Calculated properties

formula & system & functional & remark & result \\
\hline
pristine Ru(0001) & reaction MoO2Cl2 → MoO2Cl* + Cl* at a full inhibitor layer of trimethoxy(propyl)silane (bound by Si(nPr)(OMe)3 → SiC6H15O3* + ½ H2; 1.9 per nm²), less one molecule per cell,, in-plane cell area 1.57 nm² & rev-vdW-DF2//r²SCAN+rVV10 & not checked against measurements & reaction energy to the adsorbed products, relative to the separated reactants -3.54 eV \\
a-HfO2 slab with 6.7 surface OH per nm² & reaction O-H* + Hf(MeCp)2Me2 → O-Hf(MeCp)Me2* + MeCpH (Hf(MeCp)2Me2 = dimethylbis(methylcyclopentadienyl)hafnium) at a full inhibitor layer of butanethiol (bound by BuSH + OH* → C4H9S* + H2O; 3.3 per nm²), less one molecule per cell,, in-plane cell area 1.19 nm² & optB88-vdW//r²SCAN+rVV10 & not checked against measurements; one patch of a glass that a learned potential made & reaction energy to the adsorbed products, relative to the separated reactants -1.35 eV \\
*AlCl3 → *AlCl2 + *Cl over Rh(211) & - & rev-vdW-DF2 & this method puts whole depositions too far uphill & energy change of the surface reaction, each species adsorbed on its own -0.43 eV \\
pristine Mo(110) & reaction MoOCl4 → MoOCl3* + Cl* at a full inhibitor layer of trimethoxy(propyl)silane (bound by Si(nPr)(OMe)3 → SiC5H13O2* + CH2O* + ½ H2; 2.0 per nm²), less one molecule per cell,, in-plane cell area 1.54 nm² & rev-vdW-DF2//r²SCAN+rVV10 & not checked against measurements & reaction energy to the adsorbed products, relative to the separated reactants -6.92 eV \\
reaction Al(Me-amd)* → Al* + Me-amd* on Ir(111) & Me-amd: N,N'-dimethylacetamidinate & rev-vdW-DF2 & this method puts whole depositions too far uphill & energy change of the surface reaction, each species adsorbed on its own 0.40 eV \\
a-Al2O3 slab with 7.2 surface OH per nm² & reaction nPrCOOH → C4H7O2* + H* (nPrCOOH = butanoic acid), in-plane cell area 1.11 nm² & rev-vdW-DF2//r²SCAN+rVV10 & not checked against measurements; one patch of a glass that a learned potential made; other bonds change too; the slab has a lower form & reaction energy to the adsorbed products, relative to the separated reactants -1.50 eV \\
pristine W(110) & reaction C3H9Si* + H2O → C3H10OSi + H* at a full inhibitor layer of chlorotrimethylsilane (bound by SiMe3Cl → SiC3H9* + Cl*; 2.0 per nm²), in-plane cell area 1.48 nm² & optB88-vdW//r²SCAN+rVV10 & r2SCAN+rVV10 missed its lab check on layers' densities and losses & reaction energy to the adsorbed products, relative to the separated reactants -1.54 eV; energy of the separated products relative to the separated reactants -0.33 eV; energy required to desorb the gaseous product 1.21 eV \\
methylated amorphous SiO2 as a model for SiOCH, with 2.8 Si–CH3 nm⁻² and 1.4 OH nm⁻² & reaction Hacac → acac* + H* (by O-H scission, opening one of the surface's Si-O bonds; Hacac = acetylacetone (enol)), in-plane cell area 1.45 nm² & HSE06-D3(BJ)//r²SCAN+rVV10 & not checked against measurements; one patch of a glass that a learned potential made; the slab may have a lower form & reaction energy to the adsorbed products, relative to the separated reactants -1.00 eV \\
CH3N(C)CH2CN(CH2)CH3 + O → CH3N(C)CH2CN(CH)CH3 + OH reaction with all species adsorbed on Ni(111) & - & rev-vdW-DF2 & not checked against measurements & energy change of the surface reaction, each species adsorbed on its own 0.16 eV \\
reaction SiCl2N(CH3)2* → N(CH3)2* + SiCl2* on Si/Ti-terminated C54-TiSi2(131) (axes a < b < c) & - & RPBE//rev-vdW-DF2 & not checked against measurements & energy change of the surface reaction, each species adsorbed on its own -0.62 eV \\
a-Si3N4 slab terminated by NH2 (4.3 nm⁻²) and NH (4.3 nm⁻²) & reaction [C11H19O2]* + Ru(tmm)(CO)3 → [C11H19O2]Ru(tmm)(CO)2* + CO (Ru(tmm)(CO)3 = tricarbonyl(trimethylenemethane)ruthenium) at a full inhibitor layer of 2,2,6,6-tetramethyl-3,5-heptanedione (enol) (bound by Hthd + NH2* → C11H19O2* + NH3; 1.7 per nm²), in-plane cell area 1.16 nm² & rev-vdW-DF2//r²SCAN+rVV10 & not checked against measurements; its edge-sharing tetrahedra may be unusually reactive; one patch of a glass that a learned potential made; the slab has a lower form & reaction energy to the adsorbed products, relative to the separated reactants 1.68 eV; energy of the separated products relative to the separated reactants 1.68 eV \\
Si(110):F (1 F per top Si) & etch step (*Si)(*SiF)2SiF + H(g) → (*SiF)2SiHF + *Si• (H• breaking the Si-Si back bond), A_cell = 1.25 nm² & HSE06-D3(BJ)//r²SCAN+rVV10 with a CCSD(T) cluster correction & not checked against measurements & reaction energy ΔE_r (product relative to isolated reactants) -0.90 eV \\
TaN(10-11) surface reaction CH3Cl* → CH3* + Cl* (ε phase, N-terminated slab) & - & optB88-vdW//rev-vdW-DF2 & not checked against measurements & energy change of the surface reaction, each species adsorbed on its own -2.58 eV \\
*SiCl3CH3 → *SiCl2CH3 + *Cl over Cu(111) & - & rev-vdW-DF2 & not checked against measurements & energy change of the surface reaction, each species adsorbed on its own -0.50 eV \\